Calculations on triclinic Fe2GeO5 (space group P-1) with r²SCAN+U, with HSE06's ε∞ yield a static relative permittivity of 14.2.
Calculations on rhombohedral ScPaSe4 (space group R-3m) with r²SCANh yield a static relative permittivity of 36.5.
Calculations on triclinic K10Co4O9 (space group P1) with r²SCAN+U, with HSE06's ε∞ yield a static relative permittivity of 10.3.
With r²SCANh, we obtain for chalcopyrite-type CuPN2 a static relative permittivity of 9.7.
With DFT (r2SCAN), we obtain for tetragonal K2SrP4O12 (space group I-4) a static relative permittivity of 5.9.
With HSEsol, we obtain for Mg2HgTe3 (space group Imm2) a static relative permittivity of 9.9.
Calculations on trigonal scandium tellurate (space group P321) with r²SCANh yield a static relative permittivity of 13.7.
With r²SCAN+U, we obtain for monoclinic ordered In1.5Ga0.5TiO5 (space group P21) a static relative permittivity of 30.4.
Calculations on defect chalcopyrite zinc gallium telluride with r²SCANh yield a static relative permittivity of 10.9.
Calculations on monoclinic Cu2NiSiO5 (space group C2/m) with r²SCAN+U, with HSE06's ε∞ yield a static relative permittivity of 7.4.
Calculations on monoclinic ordered CdSiAs0.5P1.5 (space group C2) with DFT (r2SCAN) yield a static relative permittivity of 12.5.
Calculations on In7Te10 (space group R32) with r²SCAN+rVV10 yield a static relative permittivity of 12.1.
Calculations on triclinic copper(II) tungstate with r²SCAN+U, with HSE06's ε∞ yield a static relative permittivity of 15.3.
With r²SCAN+rVV10, we obtain for tetragonal ZnIn2SnP4 (space group I-42m) a static relative permittivity of 12.7.
Calculations on orthorhombic Li2ZnSnS4 (space group Pmn21) with DFT (r2SCAN) yield a static relative permittivity of 7.4.
With HSEsol, we obtain for MgCdS2 (space group I-42d) a static relative permittivity of 7.3.